DFT results

r²SCAN+rVV10 predicts that polar Pca2₁ HfO$_{2}$ with cation-site fractions of 9.38% La and 9.38% V (cell and ions relaxed to zero stress, single Hf$_{26}$La$_{3}$V$_{3}$O$_{64}$ SQS cell) (remark: the polar phase is strongly distorted) has an effective coordination number of O of 2.9 and a mean bond distance of O to its bonded neighbours of 2.074 Å. r²SCAN+rVV10 gives Ga-doped wurtzite Zn$_{0.67}$Mg$_{0.33}$O with Ga on 4.17% of cation sites and charge-compensating vacancies on 2.08% of cation sites (cell and ions relaxed to zero stress, single Zn$_{29}$Mg$_{16}$Ga$_{2}$O$_{48}$ SQS cell) an effective coordination number of O of 3.9 and a mean bond distance of O to its bonded neighbours of 1.960 Å. r²SCAN+rVV10 predicts that antipolar orthorhombic (Pbca) Hf0.75Zr0.25O2 with Si on 3.12% of the cation sites (stress-free, one quasi-random Hf23Zr8SiO64 cell) has an effective coordination number of O of 3.3 and a mean bond distance of O to its bonded neighbours of 2.112 Å. r²SCAN+rVV10 predicts that rock salt Al0.67Sc0.33N with C on 2.08% of the anion sites and O on 2.08% of the anion sites (cell and ions relaxed to zero stress, single Al$_{32}$Sc$_{16}$CN$_{46}$O SQS cell) has an effective coordination number of O of 5.1, a mean bond distance of O to its bonded neighbours of 2.129 Å, an effective coordination number of C of 5.8 and a mean bond distance of C to its bonded neighbours of 2.091 Å. r²SCAN+rVV10 predicts that antipolar orthorhombic (Pbca) HfO2 with Y on 6.25% of the cation sites and Mo on 3.12% of the cation sites (stress-free, one quasi-random Hf29Y2MoO64 cell) has an effective coordination number of O of 3.4 and a mean bond distance of O to its bonded neighbours of 2.128 Å. r²SCAN+rVV10 gives zinc blende ZnO with Na on 8.33% of the cation sites and Al on 8.33% of the cation sites (stress-free, one quasi-random Zn40Na4Al4O48 cell) an effective coordination number of O of 3.7 and a mean bond distance of O to its bonded neighbours of 1.945 Å. r²SCAN+rVV10 gives orthorhombic antipolar Hf$_{0.75}$Zr$_{0.25}$O$_{2}$ (space group No. 61, Pbca) containing germanium on 6.25% of its cation sites (cell and ions relaxed to zero stress, single Hf$_{23}$Zr$_{7}$Ge$_{2}$O$_{64}$ SQS cell) an effective coordination number of O of 3.4 and a mean bond distance of O to its bonded neighbours of 2.117 Å. r²SCAN+rVV10 gives t-Hf$_{0.75}$Zr$_{0.25}$O$_{2}$:Gd (P42/nmc) with 12.5% Gd on the cation sublattice and 3.12% charge-compensating V_O on the O sublattice (cell and ions relaxed to zero stress, single Hf$_{21}$Zr$_{7}$Gd$_{4}$O$_{62}$ SQS cell) (remark: nearer to cubic than to tetragonal) an effective coordination number of O of 3.5 and a mean bond distance of O to its bonded neighbours of 2.166 Å. r²SCAN+rVV10 gives monoclinic HfO$_{2}$, space group P21/c, with La on 6.25% and V on 6.25% of cation sites (cell and ions relaxed to zero stress, single Hf$_{28}$La$_{2}$V$_{2}$O$_{64}$ SQS cell) an effective coordination number of O of 3.1 and a mean bond distance of O to its bonded neighbours of 2.093 Å. r²SCAN+rVV10 predicts that (Al, V):ZrO$_{2}$, antipolar orthorhombic Pbca, Al/(all cations) = 6.25%, V/(all cations) = 6.25% (cell and ions relaxed to zero stress, single Zr$_{28}$Al$_{2}$V$_{2}$O$_{64}$ SQS cell) has an effective coordination number of O of 3.3 and a mean bond distance of O to its bonded neighbours of 2.104 Å. r²SCAN+rVV10 gives m-Hf$_{0.5}$Zr$_{0.5}$O$_{2}$ (space group P21/c) with substitutional Gd at 12.5% of cation sites and F at 6.25% of anion sites (cell and ions relaxed to zero stress, single Hf$_{14}$Zr$_{14}$Gd$_{4}$O$_{60}$F$_{4}$ SQS cell) an effective coordination number of O of 3.4, a mean bond distance of O to its bonded neighbours of 2.146 Å, an effective coordination number of F of 2.8 and a mean bond distance of F to its bonded neighbours of 2.216 Å. r²SCAN+rVV10 predicts that antipolar orthorhombic (Pbca) HfO2 with Ca on 6.25% of the cation sites and Nb on 12.5% of the cation sites (stress-free, one quasi-random Hf26Nb4Ca2O64 cell) has an effective coordination number of O of 3.3 and a mean bond distance of O to its bonded neighbours of 2.120 Å. r²SCAN+rVV10 gives antipolar orthorhombic (Pbca) HfO2 with Y on 6.25% of the cation sites and Ta on 6.25% of the cation sites (clamped to the polar phase's (001) plane at 0% biaxial strain, in its own lowest orientation, one quasi-random Hf28Y2Ta2O64 cell) an effective coordination number of O of 3.4 and a mean bond distance of O to its bonded neighbours of 2.130 Å.